Calculated properties

Calculations on triclinic C₉H₁₁CdClN₆O in P-1, no. 2 with r2SCAN+rVV10 yield an elastic stiffness C24 of -1.5 GPa, an elastic stiffness C25 of -0.3 GPa, an elastic stiffness C26 of -1.8 GPa, an elastic stiffness C34 of 2.8 GPa, an elastic stiffness C35 of -0.2 GPa and an elastic stiffness C36 of -2.3 GPa. With r2SCAN+rVV10, we obtain for monoclinic C₁₂H₁₆CuN₄O₄ in P2₁/c, no. 14 an elastic stiffness C11 of 47.6 GPa, an elastic stiffness C12 of 9.7 GPa, an elastic stiffness C13 of 13.3 GPa, an elastic stiffness C22 of 20.1 GPa, an elastic stiffness C23 of 14.9 GPa and an elastic stiffness C33 of 50.4 GPa. With r2SCAN+U, we obtain for triclinic Zn₃Cr₄(PO₄)₆ in P-1, no. 2 an elastic stiffness C44 of 83.6 GPa, an elastic stiffness C55 of 59.8 GPa, an elastic stiffness C66 of 59.4 GPa, an elastic stiffness C14 of -11.9 GPa, an elastic stiffness C15 of -12.4 GPa and an elastic stiffness C16 of -1.3 GPa. With r2SCAN, we obtain for GdVO4 in I41/a an elastic stiffness C16 of 25.6 GPa.